First-principles data

We ran GGA-PBEsol on Ba4Ti3O10 (space group Cmce) (-1.5% uniaxial strain along [010]) and found that its longest distance from Ba to its first shell of neighbours is 2.850 Å and its mean transverse strain is 0.298 %.

We ran WC on LuYCo4 (space group F-43m) (no spin) (remark: doubtful: it includes the strain energy of another functional's geometry) and found that its energy relative to the ferromagnetic start is 12.25 meV per Co atom.